When CaLa2Pt4Ge3 (space group No. 115) is calculated with r2SCAN, the real part of the dielectric constant at a wavelength of 633 nm is 1.0 and the imaginary part of the dielectric constant at a wavelength of 633 nm is 12. When Sr6Pd3Au (space group No. 11) is calculated with r2SCAN, the mean Sr Bader volume is 26.9 Å3, the mean Pd Bader volume is 44.4 Å3 and the mean Au Bader volume is 45.5 Å3. When VFeBeGa (space group F-43m) is calculated with r2SCAN, the dip position in the reflection spectrum is 480 nm and the reflectance at the dip minimum is 51 %. We ran HSE06 on Sr2CeZrO6 (space group No. 14) and found that its calculated minimum direct energy gap is 4.36 eV and its calculated energy gap including spin-orbit interaction is 4.25 eV. When La12ScAl3 (space group P4/mmm) is calculated with r2SCAN, the nearest-neighbour La–Al distance is 3.52 Å, the La–La nearest-neighbor distance is 3.53 Å and the nearest-neighbour La–Sc distance is 3.55 Å. We ran r2SCAN on Nb4AuB2S (space group P-6m2) and found that its ΔH_f is -0.70 eV/atom. We ran r2SCAN+rVV10 on C4H4N4O2 (space group No. 14) and found that its 2p orbital population per C atom (occupied states) is 2.5, its barycentre of the filled part of the C 2p band referenced to the valence band edge E_v is -5.71 eV, its 1s orbital population per H atom (occupied states) is 0.6, its barycentre of the filled part of the H 1s band referenced to the valence band edge E_v is -6.61 eV, its 2p orbital population per O atom (occupied states) is 4.4 and its barycentre of the filled part of the O 2p band referenced to the valence band edge E_v is -3.28 eV. When SiS2 (space group P21/c) is calculated with r2SCAN+SOC, the spin splitting of the valence band is 0.00 meV, the linear-in-k valence-band spin-splitting parameter is 0.00 eV Å, the spin splitting Δ_CB is 0.00 meV and the conduction-band spin-splitting constant α is 0.00 eV Å. When SrInI2Br (space group Cmcm) is calculated with r2SCAN+rVV10 shifted to the HSE06 gap, the direct absorption onset at α = 1 μm⁻¹ is 3.96 eV, the calculated energy difference ΔE (absorption onset minus band gap) is 0.47 eV, the direct absorption onset at α = 10 μm⁻¹ is 4.36 eV, the direct-transition absorption coefficient α(589 nm) is 0.00 per μm and the ideal PCE at 0.5 μm absorber thickness (direct transitions only) is 0.1 %. When beta-zirconium nitride iodide is calculated with r2SCAN+rVV10, the 4d orbital population per Zr atom (occupied states) is 2.1, the barycentre of the filled part of the Zr 4d band referenced to the valence band edge E_v is -3.63 eV, the 2p orbital population per N atom (occupied states) is 4.1, the barycentre of the filled part of the N 2p band referenced to the valence band edge E_v is -3.35 eV, the 5p orbital population per I atom (occupied states) is 5.2 and the barycentre of the filled part of the I 5p band referenced to the valence band edge E_v is -2.56 eV. We ran r2SCAN on VCrCo (space group No. 129) and found that its nearest-neighbour V–Co distance is 2.46 Å and its Cr–Cr nearest-neighbor distance is 2.51 Å. We ran r2SCAN on MgHf2CoIr2Al2 (space group P-4m2) and found that its 5d orbital population per Hf atom (occupied states) is 3.3, its normalized first moment of the occupied Hf 5d projected density of states about E_F is -2.81 eV, its 3d orbital population per Co atom (occupied states) is 7.8, its normalized first moment of the occupied Co 3d projected density of states about E_F is -2.22 eV, its 5d orbital population per Ir atom (occupied states) is 8.0 and its normalized first moment of the occupied Ir 5d projected density of states about E_F is -3.20 eV. When Ag2CuSb (space group No. 123) is calculated with HSE06, the calculated band gap is 0.00 eV. We ran r2SCAN on NaLi3MnH6 (space group No. 166) and found that its principal component of the electric field gradient at the sodium site is -1.89 ×10²¹ V/m², its electric field gradient asymmetry η at the sodium nucleus is 0.00, its abs(C_Q) for Na is 4.75 MHz, its highest ν_NQR(Na) is 2.37 MHz, its principal component of the electric field gradient at the lithium site is -0.34 ×10²¹ V/m² and its electric field gradient asymmetry η at the lithium nucleus is 0.41. When C12H10N2O7S2Zn2 (space group P-1) is calculated with r2SCAN+rVV10, the 2p orbital population per C atom (occupied states) is 2.7, the barycentre of the filled part of the C 2p band referenced to the valence band edge E_v is -5.25 eV, the 2p orbital population per O atom (occupied states) is 5.0, the barycentre of the filled part of the O 2p band referenced to the valence band edge E_v is -3.71 eV, the 3p orbital population per S atom (occupied states) is 2.1 and the barycentre of the filled part of the S 3p band referenced to the valence band edge E_v is -5.17 eV. We ran r2SCAN+rVV10 on Rb2ThI2Cl4 (space group No. 139) and found that its density of states effective mass for electrons is 7.7 mₑ, its N_C (300 K) is 5.3e+20 per cm³, its energy distance from the lowest conduction band to the next is 0.13 eV, its effective hole mass is 2.4 mₑ, its DOS effective mass m*_DOS (holes) is 4.1 mₑ and its valence band effective density of states N_v at 300 K is 2.1e+20 per cm³.